DFT results

formula; symmetry; system; method; remark; result; expt.
CuSrSF; P4/nmm, #129; (1 0 0) face, film thickness 5.8 Å; HSE06 hybrid DFT; -; ionization potential 4.2 eV; -
Mn23C6; Fm-3m, #225; O at the C position, 1 of 6 replaced; DFT (PBEsol); doubtful; "DOS within ~0.4 eV of EF 1.143 states/eV per atom; spin polarisation in the vicinity of the Fermi level 8.17 %; net spin magnetization integrated over the cell 12.35 μB; max. atomic spin moment ms 1.813 μB"; -
Tl2HgSiTe4; I-42m; (001) surface, 14.0 Å film; DFT (PBEsol); -; E_surf 0.5 J/m^2; -
IrNdP; I4_1md, #109; (1 1 0) face, film thickness 4.3 Å; PBEsol+SOC; -; work function 3.2 eV; -
Al4AuPdY2; Amm2, #38; neutral antisite Y on the Pd sublattice, 32-atom supercell; MS-PBEl; -; DOS within ~0.4 eV of EF 0.373 states/eV per atom; -
YBaF5; C2/c, #15; Se at the F position (2-fold site), 1 of 20 replaced; r2SCAN+D3(BJ)-ATM; -; "net spin magnetization integrated over the cell 1 μB; max. atomic spin moment ms 0.709 μB"; -
Pt2Rh; I4_1/amd, #141; -; HSE06 hybrid DFT; -; DOS within ~0.4 eV of EF 1.230 states/eV per atom; -
Al3Cu2Ni3; P-1, #2; -; r2SCAN meta-GGA; -; theoretical band gap 0.0 eV; -
Sr2CoO2Br2; I4/mmm; N substituting for O, 1 in 10; r2SCAN meta-GGA; doubtful: it includes the strain energy of another functional's geometry; energy of substitution 3.5 eV; -
Re2SSe2Te; P-1; -; r2SCAN+D3(BJ); -; mean atomic volume 21 Å³ per atom; -
MoWS2Te2; P2_1/m, #11; Sc at the Mo position, 1 of 4 replaced; vdW-DF3-opt2; -; DOS within ~0.4 eV of EF 0.395 states/eV per atom; -
UIrGa5; P4/mmm; neutral Ir vacancy, 28-atom cell; r2SCAN meta-GGA; -; "spin polarisation in the vicinity of the Fermi level 15.10 %; max. atomic spin moment ms 2.199 μB"; -
Cu2NiPt; I4/mmm, #139; Pd at the Ni position, 1 of 8 replaced; r2SCAN meta-GGA; -; energy of substitution -0.3 eV; -
VCaGe3; P6_3/mmc, #194; (10-10) face, film thickness 21.3 Å; DFT-LDA; -; DOS within ~0.2 eV of EF 0.369 states/eV per atom; -
Zr2Se3Te; Cc; sheet, 2 layers; HSE06+D3; -; theoretical lowest direct bandgap 0.678 eV; -
Mn5Ge; -; (100)-oriented film, approximately 7 Å thick, with Fe on the outermost Mn sites; DFT (PBEsol); doubtful; work function 4.7 eV; -
Sn3CuBa2; Fmmm, #69; neutral Ba monovacancy (next to 4 Cu and 8 Sn), 24-atom supercell, elemental reference states; r2SCAN meta-GGA; -; formation enthalpy 3.5 eV; -
beta-tungsten monoboride; Cmcm, #63; Re at the W position, 1 of 14 replaced; r2SCAN meta-GGA; -; energy of substitution 0.6 eV; -
TcUC2; Pnma, #62; (0 0 1) face, film thickness 11.0 Å; r2SCAN+SOC; doubtful: it includes the strain energy of another functional's geometry; E_surf 2.8 J/m^2; -
In2SeS; P6_3mc, #186; neutral native S interstitial, 48-atom supercell, elemental reference states; PET-OMat-S+D3(BJ) (machine-learned potential); -; formation enthalpy 1.4 eV; -
FePd2Ni; P4/mmm, #123; -; PBEsol+DMFT; -; "long-time d-shell moment in the paramagnet (maximum over sites) 2.886 μB; highest instantaneous on-site magnetic moment of the d electrons 3.013 μB"; -
Ti3Fe2Ru4Si3; Imm2; -; vdW-DF2; -; bulk modulus B0 200 GPa; -
strontium orthovanadate; R-3m, #166; In at the Sr position (10-fold site), dopant: In, 8.33%; DFT (PBEsol); -; "theoretical maximum bandgap in the neighbourhood of the Fermi energy 1.648 eV; theoretical occupied-unoccupied gap 0.256 eV"; undoped Sr3V2O8 (rhombohedral, R-3m): optical gap 3.85 eV (fundamental absorption boundary, optical absorption)
IrCo5Al2; Amm2; neutral Ir vacancy, 32-atom cell; r2SCAN meta-GGA; -; "mean radial displacement of the defect's first coordination shell (positive outward) -0.081 Å; max. displacement of host atoms 0.200 Å"; -